MgSnPAs (I212121) / r²SCAN / volume 26.2 Å³ per atom
Ta2Ag9Ni (P4/mmm) / r²SCAN / calculated band gap 0.00 eV
In1 N2 S1 Ti4 (P-6m2), +2.4% isotropic strain within the (11-20) plane / MVS / density of states within about 0.2 eV of the Fermi level 0.529 states/eV per atom
theta-Al2Cu, -1.2% isotropic strain within the (100) plane / r²SCAN / calculated band gap 0.00 eV [lab value: unstrained Al2Cu (Al2Cu type, I4/mcm): band gap 0 eV (a metal, no gap)]